Within PBEsol+DMFT, CaRhIn2 (space group Cmcm, #63) is found to have a maximum long-time d-shell magnetic moment in the paramagnetic phase of 0.048 Bohr magnetons, a maximum instantaneous local moment of a d shell of 1.075 Bohr magnetons and a mass enhancement m*/m of 1.040. Ti2Ge3 (space group C2/m, #12) was studied in r2SCAN meta-GGA, where its heat of formation equals -0.39 eV/atom. Cr4InTe8 (space group F-43m) (spins parallel) was studied in MS-PBEl, where its magnetic moment per atom equals 0.87 μ_B/atom. NaTaO2 (space group P63/mmc) was studied in HSE06 hybrid DFT, where its heat of formation equals -2.33 eV/atom. Ag3Mn3VS8 (space group R-3m, #166) ((0001) biaxial strain, ε∥ = +1.5%, ε⊥ = 0) was studied in r2SCAN meta-GGA, where its magnetic moment per atom equals 0.87 μ_B/atom. CSe2 (space group Pbcn, #60) (P = 3 GPa) was studied in DFT (PBEsol), where its computed band-gap energy equals 1.37 eV. Within PET-OMAD-S+D3(BJ) (machine-learned potential), Al2SeSCl2 (space group Pm, #6) (remark: without LO-TO splitting) is found to have a highest phonon wavenumber at q = 0 (without LO–TO splitting) of 566 1/cm. Within LDA (VWN), FeCoIn (space group P6_3/mmc, #194) is found to have a DOS within ~0.2 eV of EF of 0.897 states/eV per atom, a spin polarization near EF of -36.21 % and a maximum spin magnetic moment on a single atom of 2.516 Bohr magnetons. Na2LiVH6 (space group Fm-3m, #225) was studied in r2SCAN meta-GGA, where its magnetic moment per atom equals 0.20 μ_B/atom. Within DFT (PBEsol), Fe7TlN2 (space group P4/mmm, #123) is found to have a magnetic moment per atom of 1.24 μ_B/atom. PbSnMgTe3 (space group Imm2) (+2% biaxial strain in the (100) plane) was studied in SCAN0, where its computed smallest direct gap equals 1.822 eV. Within r2SCAN meta-GGA, B11 TiAu (space group P4/nmm, #129) (ε = +1.6% along [001], all other strain components zero) is found to have a DOS within ~0.2 eV of EF of 0.496 states/eV per atom, an avg. Fermi velocity vF of 4.230 10⁵ m/s, a ΔE vs. the undeformed cell of 2.287 meV atom⁻¹ and an applied uniaxial stress (σ > 0 for tension) of 3.097 GPa.